DFT results

Y3RhAl3Sn2 in P-62m was studied in DFT (PBEsol), where its bulk elastic modulus equals 88 GPa.

Within PET-OMat-S+D3(BJ) (machine-learned potential), trigonal NaHgInBr6 in No. 149 is found to have a bulk elastic modulus of 20 GPa.

monoclinic Sc2SnSe2S2 in No. 8 was studied in DFT (PBEsol), where its bulk elastic modulus equals 51 GPa.

orthorhombic Cd4ZnSe2Te3 in No. 44 was studied in PET-OMat-S (machine-learned potential), where its bulk elastic modulus equals 40 GPa.